Calculated properties

[DFT-HSE06] L12 Pt3Ag in Pm-3m, substitutional Lu impurity at the Ag site, 1 in every 8 substituted (remark: doubtful: it includes the strain energy of another functional's geometry): substitution energy = -4.52 eV